H_1 on clean RuAl(110) was studied in transition-state theory on r²SCAN+rVV10 with rev-vdW-DF2's prefactor (remark: this method missed its lab check on barriers; the program warned about an electronic state; the slab's magnetism may be an artefact), where its jump rate per path in the next-easiest direction after the easiest at 25 °C equals 100 s⁻¹, its jump rate per path in the next-easiest direction after the easiest at 100 °C equals 17000 s⁻¹, its jump rate per path in the next-easiest direction after the easiest at 250 °C equals 6.2e+06 s⁻¹ and its jump rate per path in the next-easiest direction after the easiest at 400 °C equals 1.7e+08 s⁻¹.
Within HSE06 on r²SCAN+rVV10 geometries, co-substituted antipolar Pbca-Hf0.5Zr0.5O2 with Al at a cation fraction of 3.12% and H at an anion fraction of 1.56% (zero pressure, one Zr16Hf15AlO63H SQS) (remark: not checked against measurements) is found to have a calculated bandgap (counting any defect levels) of 5.47 eV.
Within DFT (r2SCAN), Si on Hf's site next to a vacancy of O in HfSiO4 [I41/amd] (charge -2) (remark: such values missed their lab check) is found to have an initial-state O 1s BE shift vs. pristine bulk (one atom, 3.0 Å from defect center) of -0.25 eV, an initial-state O 1s BE shift vs. pristine bulk (one atom, 3.3 Å from defect center) of -0.46 eV, an initial-state O 1s BE shift vs. pristine bulk (one atom at 3.5 Å from the defect center, lower-valued of 2 distinct environments there) of -0.86 eV, an O 1s BE shift vs. defect-free bulk in the initial-state approximation (single atom 3.5 Å from the defect centre, higher-valued of 2 environments at this distance) of -0.47 eV, an initial-state O 1s BE shift vs. pristine bulk (one atom, 3.6 Å from defect center) of -0.84 eV and an initial-state O 1s BE shift vs. pristine bulk (one atom, 3.7 Å from defect center) of -0.97 eV.
polar orthorhombic (Pca21) Hf0.5Zr0.5O2 ((101) epitaxial film, biaxial strain of -1%, alloy modelled by one Hf16Zr16O64 SQS, spatially uniform switching where the spacer layers turn polar and the polar layers turn into spacers) was studied in r²SCAN+rVV10, where its transition-state volume per cation equals 34.78 Å³ and its calculated bandgap (at the transition state) equals 4.88 eV.
The point defect As_O in alpha-aluminum oxide [No. 167] (dopant-favourable growth limit, (Δμ_As, Δμ_O) = (0, -4.68) eV with respect to the elements) was studied in r²SCAN with HSE06 band edges (remark: an unsure finite-size correction; not checked against measurements), where its formation energy in the +6 charge state with the Fermi level at the valence band maximum equals -7.25 eV and its formation energy in the +4 charge state with the Fermi level at the valence band maximum equals -5.91 eV.
Within optB88-vdW//rev-vdW-DF2, the reaction TaH3Cp2(g) + 6 SiH2I2(g) → TaSi2(s) + cyclo[CH(SiH3)CHCHCHCH](g) + 3 SiI4(g) + 5/3 CH3CCH(g) + 31/6 H2(g) (remark: this method missed its lab check, putting depositions too far uphill) is found to have a reaction energy without zero-point or thermal corrections of 1.68 eV, a reaction Gibbs energy at 200 °C with all gaseous species at partial pressures of 1 bar of -0.50 eV, a reaction Gibbs energy at 300 °C with all gaseous species at partial pressures of 1 bar of -0.92 eV and a reaction Gibbs energy at 400 °C with all gaseous species at partial pressures of 1 bar of -1.35 eV.
Within r²SCAN+rVV10 with HSE06 band edges, interstitial Au in zinc-blende InSb [F-43m] (in the growth that favours it most, with chemical potentials relative to the elements of -0.14 eV for Au) (remark: an unsure finite-size correction; a lower state may be missing; not checked against measurements) is found to have a formation energy in the +1 charge state with the Fermi level at the valence band maximum of 0.89 eV and a midgap formation energy of 1.07 eV.
Within PBEsol on rescaled r²SCAN geometries, an unsupported nanowire of diameter 0.61 nm with its axis along [0001], made of vanadium disilicide [No. 180] (15 atoms/cell, cell formula V5Si10, 300 K, I ∥ wire axis) (remark: not checked against measurements; partly reconstructed from the ideal cut; functionals differ widely on its moments; its moments gain little, and may vanish with more k-points) is found to have a ballistic conductance of 1.51 G₀, an area-specific ballistic conductance G_bal/A of 0.396 ×10¹⁵ S/m², a ballistic conductance per area normalized to the bulk value of 0.906, a relative conductivity σ/σ_bulk (constant-τ approximation, same τ for both) of 0.529 and a percentage of ballistic conductance carried by majority-spin electrons of 46 %.
An O atom (bonded to 3 In and 1 Zn; 2.86 Å from the defect) at an O vacancy (charge +2; the missing O was bonded to 4 In; nearest metals In at 2.1 Å, In at 2.4 Å, In at 2.4 Å, In at 2.7 Å and In at 3.6 Å) in amorphous In-Ga-Zn-O (In:Ga:Zn = 10:1:1) was studied in HSE06 on r²SCAN geometries (remark: such values missed their lab check; a learned potential made the glass), where its C_Q(¹⁷O) equals 2.81 MHz.
Within DFT (r2SCAN), an O atom (bonded to 4 In; 2.59 Å from the defect) at interstitial H (charge -1; as H on metal; nearest metals In at 1.9 Å, In at 1.9 Å, In at 2.5 Å, In at 3.1 Å and In at 3.4 Å) in amorphous InZnO_x (In/Zn = 2/1) (remark: such values missed their lab check; a learned potential made the glass; the structure isn't a minimum in HSE06; usually not the lowest form at this charge; includes a lasting rearrangement of the glass) is found to have a C_Q(¹⁷O) of 3.09 MHz and an electric-field-gradient (EFG) asymmetry η of 0.15.
Within DFT (r2SCAN), an O atom (bonded to 2 In and 1 Zn; 3.86 Å from the defect) at an O vacancy (charge +2; the missing O was bonded to 2 In and 1 Ga; nearest metals Ga at 2.0 Å, In at 2.2 Å, In at 2.5 Å, Ga at 3.3 Å and Zn at 3.6 Å) in amorphous In-Ga-Zn-O (In:Ga:Zn = 2:1:2) (remark: such values missed their lab check; a learned potential made the glass; includes a lasting rearrangement of the glass) is found to have a C_Q(¹⁷O) of 1.93 MHz and an electric-field-gradient (EFG) asymmetry η of 0.38.
A Zn atom (bonded to 4 O; 2.81 Å from the defect) at interstitial H (charge +1; as a hydroxyl; nearest metals Ga at 2.4 Å, Ga at 2.5 Å, Zn at 2.8 Å, Zn at 2.8 Å and Ga at 3.0 Å) in amorphous Ga-Zn oxide (Ga:Zn = 1:1) was studied in LAK on r²SCAN geometries (remark: such values missed their lab check; a learned potential made the glass), where its zinc-67 quadrupolar coupling C_Q equals 18.1 MHz.
bond cleavage in N2O* yielding N2* and O* on the (110) facet of Mo after preadsorption of 2.3 C5H4Et per nm² (cell cross-section 1.75 nm^2) was studied in RPBE//rev-vdW-DF2, where its reverse activation barrier from the separately adsorbed products equals 2.49 eV and its Ea,app (from the gas-phase reactant) equals -1.64 eV.
An O atom (bonded to 1 Ga and 2 Zn; 3.93 Å from the defect) at interstitial H (charge -1; as a hydroxyl; nearest metals Zn at 2.4 Å, Ga at 2.4 Å, Ga at 2.6 Å, Ga at 2.8 Å and Zn at 3.1 Å) in amorphous In-Ga-Zn-O (In:Ga:Zn = 1:3:6) was studied in DFT (r2SCAN) (remark: not checked against measurements; a learned potential made the glass; metals trap two of the electrons, and in HSE06 such forms are almost never as stable as charge +1; without the cell's charged background, about 0.2 eV higher per unit of positive charge; with the core hole its sign may differ), where its ΔEB(O 1s, initial state) with respect to the pristine-film O average equals -0.08 eV and its O 1s binding energy shift without final-state effects, relative to the same atom in the absence of the defect equals 0.07 eV.
Within hybrid DFT (HSE06), near-interfacial V_O defect with one N atom added, a-Al2O3 on a-InGaZnO4 (within non-crystalline Al2O3, 2.0 Å from interface no. 1) (remark: one site in one model; shallow levels aren't counted; the defect moves or rebonds away from this site; includes a wider rearrangement of the stack; a more oxidized form may be more stable) is found to have a thermodynamically stable charge state with EF at the valence band maximum of amorphous InGaZnO4 of 5 e.
Within HSE06 + one-dimensional multiphonon theory, N on O's site next to Ta on Hf's site in monoclinic HfO2 [P21/c] (on the O site with 4 Hf neighbours at a mean 2.20 Å, net spin 1 μB at charge +1 and 0 μB at charge 0, in a metastable form at charge +1) (remark: one charge is never the lowest (negative U); the host also self-traps holes; from an extrapolated curve; other routes probably dominate; such values missed their lab check badly, and real capture can be far faster) is found to have a hole capture cross-section σp at room temperature via direct multiphonon emission, defect charge q = 0 before capture of 5.8e-18 cm², a hole capture cross-section σp at 150 K via direct multiphonon emission, defect charge q = 0 before capture of 9.1e-18 cm², a hole capture cross-section σp at 450 K via direct multiphonon emission, defect charge q = 0 before capture of 4.2e-18 cm², a hole trapping coefficient at room temperature via direct multiphonon emission, trap charge state 0 prior to capture of 3.8e-11 cm³/s and an apparent activation energy Eσ for hole capture at charge 0, from the cross-section near 300 K of -0.02 eV.
The adsorbed product of the step O-H* + O-MoCl4* → (O)2MoCl3* + HCl (earlier: MoCl5 binds at O-H and loses Cl as HCl) on amorphous SiO2 with 4.1 OH per nm² (coverage 0.69 per nm²) was studied in r²SCAN on r²SCAN+rVV10 geometries (remark: one small patch, and a learned potential made the glass; the surface is metastable, as it has a lower form; the product may have lower forms), where its E_vac(with adsorbate) − E_vac(without adsorbate) equals 0.12 eV.
the gas-phase protonolysis TS for WO(OH)3F + H2O → WO(OH)4 + HF (on the singlet surface) was studied in ωB97X-D3(BJ), where its interatomic distance R(H-F) of the incipient bond equals 1.10 Å and its Mayer bond order of the forming H-F bond equals 0.56.
RhH(CO)4 adsorbed on CO-precovered Rh(111) with 7.9 CO per nm² (cell cross-section 1.01 nm^2) was studied in optB88-vdW//rev-vdW-DF2 (remark: the same calculation in rev-vdW-DF2 missed its lab check on clean surfaces; a bond is so stretched that an adsorbate may be little more than its pieces; a ligand is bound by another atom than usual; a pose with a barely broken bond is lower; an adsorbed state may be short-lived; it may split as it lands), where its change in adsorbate binding energy from the clean surface (positive = weakened, negative = strengthened) equals 1.03 eV.
the reaction Ru(chd)(CO)3* → Ru(cyclo[CH2CHCHCHCHCH])(CO)3* + H* on Ru/Si-terminated CsCl-type RuSi(110) (chd: 1,3-cyclohexadiene) was studied in RPBE//rev-vdW-DF2 (remark: the barrier may be too low, as DFT didn't follow the whole path; the barrier may be far too high, as the path may not begin at the reactant's lowest pose; the reactant is unbound in this method, so this means little), where its forward barrier Ea,fwd, referenced to the adsorbed reactant equals 1.27 eV.
a single Sn adatom on β-Si3N4(10-10) with 4.5 NH2 and 4.5 NH per nm² (unreacted with the surface) was studied in rev-vdW-DF2 (remark: the same calculation in r2SCAN+rVV10 missed its lab check; may include a change of the surface itself; the program warned about an electronic state), where its energy released on adsorbing a free atom from vacuum (positive if exothermic) equals 1.33 eV.
the decomposition of surface-bound Ir(CH2CHCH2)3 to surface-bound Ir(CH2CHCH2)2(CH2CHCH) and H on Ir(111) with 3.7 coadsorbed NH per nm² (cell cross-section 1.61 nm^2) was studied in r²SCAN+rVV10//rev-vdW-DF2 (remark: the same calculation in rev-vdW-DF2 missed its lab check on clean surfaces' barriers; the layer rearranges into a lower form than its reference; counts from the reactant's rearranged layer; the top may be too high, as its layer is in a higher form than the reactant's; the search may have missed a lower arrangement of the layer; the barrier may be far too high, as the top wasn't joined to the reactant; the barrier may be too low, as DFT didn't follow the whole path; no saddle, as the path falls straight to the products), where its ΔE_max of the proposed path vs. adsorbed reactant equals 0.56 eV.
A free-standing 1.12 nm thick (101) film of CuAl2 [I4/mcm] (18 atomic layers, both faces Al-terminated and cut 0.34 Å above the next Cu layer, with 4.3 N atoms/nm² adsorbed in an ordered layer on the top face, 300 K, current along [010]) was studied in PBEsol on rescaled r²SCAN geometries (remark: not checked against measurements; partly reconstructed from the ideal cut; for the clean film: partly reconstructed from the ideal cut), where its G_bal/G_bal,clean along the same crystal direction equals 0.751.
An O atom (bonded to 2 In and 1 Ga; to 1 In and 2 Ga without the defect; 3.30 Å from the defect) at an O vacancy with two H 3.5 and 4.1 Å away (charge 0; as two H on metals; the missing O was bonded to 1 In and 2 Ga; the metals nearest to the vacant site are Ga at 2.0 Å, In at 2.0 Å, Ga at 2.3 Å, In at 3.0 Å and In at 3.5 Å) in amorphous InGaO_x (In/Ga = 1/2) was studied in DFT (r2SCAN) (remark: not checked against measurements; a learned potential made the glass; with the core hole its sign may differ), where its ΔEB(O 1s, initial state) with respect to the pristine-film O average equals 0.23 eV and its O 1s binding energy shift without final-state effects, relative to the same atom in the absence of the defect equals 0.26 eV.
the reaction Hf(MeCp)2(CH3)* → Hf(MeCp)2* + CH3* on Hf/N-terminated HfN(100) was studied in harmonic transition-state theory on r²SCAN+rVV10//rev-vdW-DF2 (remark: the same calculation in rev-vdW-DF2 missed its lab check on barriers), where its log10 of the forward rate constant in s⁻¹ at 200 °C equals 7.9, its log10 of the forward rate constant in s⁻¹ at 300 °C equals 8.9, its log10 of the forward rate constant in s⁻¹ at 400 °C equals 9.5 and its log10 of the reverse rate coefficient in s⁻¹ per surface site at 300 °C, for unit coverages of the reacting species equals 5.4.
Within HSE06+D3(BJ), the H-decorated V_N near the interface of h-BN on 1L MoS2 (1.8 Å into the h-BN from interface 1) (remark: one site in one model; a metastable level; includes a wider rearrangement of the stack; its depth differs with its charge; this method missed its lab check) is found to have a (+2/+1) charge transition level above the VBM of monolayer MoS2 of 1.29 eV and a (+1/0) charge transition level above the VBM of monolayer MoS2 of 0.50 eV.
Within r²SCAN+rVV10, WCl5 adsorbed on hydroxylated bixbyite Y2O3(111), with 3.1 bridging OH per nm² (coverage 0.52 per nm², intact) (remark: at best metastable, as a reacted form is lower in r2SCAN+rVV10; a bond of the surface opens) is found to have a shortest Cl-Y bond length between adsorbate and surface of 2.82 Å, a shortest W-O bond length between adsorbate and surface of 1.81 Å, a minimum H-bond length, surface O-H···Cl (H···acceptor distance) of 2.35 Å and a largest change in d(W–Cl) from the free to the adsorbed molecule of 0.241 Å.
The reaction AsH2C(CH3)3(g) + CH3* → AsHC(CH3)3* + CH4(g) (exchange with a surface group; the molecule's H atom bonds to the surface group's C atom, and the rest of the molecule stays on the surface) at a surface Al atom on otherwise clean AlSb(110) (a neighbouring Sb bears H, 1.61 nm² cell) was studied in r²SCAN+rVV10, where its Bader charge of the reacting Al atom at the transition state equals 1.96 e, its Bader charge of the reacting C atom at the transition state equals -0.67 e, its Bader charge of the reacting As atom at the transition state equals -0.03 e and its Bader charge of the reacting H atom at the transition state equals 0.17 e.
An O atom (bonded to 1 Ga and 3 Zn; 3.97 Å from the defect) at an O vacancy holding one H (charge +1; as H on metal; the missing O was bonded to 1 Ga and 3 Zn; nearest metals Ga at 1.7 Å, Zn at 2.2 Å, Zn at 2.3 Å, Zn at 2.6 Å and Zn at 3.4 Å) in amorphous Ga-Zn oxide (Ga:Zn = 1:2) was studied in LAK on r²SCAN geometries (remark: such values missed their lab check; a learned potential made the glass), where its C_Q(¹⁷O) equals 2.66 MHz.
4H-SiC (P63mc) with Mn on 2.78% of the Si sites (1.3×10²¹ cm⁻³) (periodic array of neutral dopants, site beside 4 C (quasi-cubic), at the undoped r2SCAN lattice, site symmetry 3m, no spin-orbit coupling) was studied in LAK on r²SCAN geometries (remark: not checked against measurements; another form is close in energy, and other methods may prefer it), where its total spin moment per impurity equals 3 μB, its μ(Mn) equals 3.06 μB and its local magnetic moment on the neighbors of Mn equals -0.29 μB.
Within G0W0 from r²SCAN + r²SCAN+rVV10 relaxation energies, Pd on Pb's site in galena (PbS) [Fm-3m] (remark: spin-orbit coupling matters here, and is left out; less sure for a partly filled d or f shell; not converged with the cell's size; not checked against measurements) is found to have a transition level ε(2−/0) measured from the VBM of 0.39 eV.
polar orthorhombic (Pca21) ZrO2 with Y on 3.12% of the cation sites and Cl on 1.56% of the anion sites (stress-free, one quasi-random Zr31YO63Cl cell, single domain, axis 1 the long one and 3 along the polarization as counted from fluorite) was studied in hybrid DFT (HSE06) (remark: not checked against measurements), where its piezoelectric strain constant d33 equals -2.0 pm/V, its piezoelectric strain constant d31 equals -4.8 pm/V, its piezoelectric strain constant d32 equals -2.6 pm/V, its piezoelectric strain constant d15 equals -4.7 pm/V, its piezoelectric strain constant d24 equals 6.8 pm/V and its effective piezoelectric coefficient d33,f of a clamped film along c equals -3.98 pm/V.